Q: What does r²SCAN give for MgP2 (P21/c)?
A: The gap slope with pressure is 15.4 meV/GPa, the calculated gap slope with log volume is -0.83 eV and the hydrostatic bulk modulus is 54.2 GPa.

Q: What does r²SCAN give for rhombohedral MgMnIn4S8 (R3m)?
A: The gap slope with pressure is 38.2 meV/GPa, the calculated gap slope with log volume is -2.78 eV, the calculated least direct gap slope with log volume is -2.78 eV, the log moment slope with log volume is 0.06 and the hydrostatic bulk modulus is 73.0 GPa.

Task: estimate the r2SCAN+rVV10 result for K4NaI5 (R-3m).
Answer: gap slope with pressure 191 meV/GPa, calculated gap slope with log volume -2.84 eV, calculated least direct gap slope with log volume -2.84 eV and hydrostatic bulk modulus 14.8 GPa

Q: What does r2SCAN+U give for cubic K3MnO4 (P213)?
A: The gap slope with pressure is 6.7 meV/GPa, the calculated gap slope with log volume is -0.23 eV, the calculated least direct gap slope with log volume is 0.03 eV, the log moment slope with log volume is 0.08 and the hydrostatic bulk modulus is 34.9 GPa.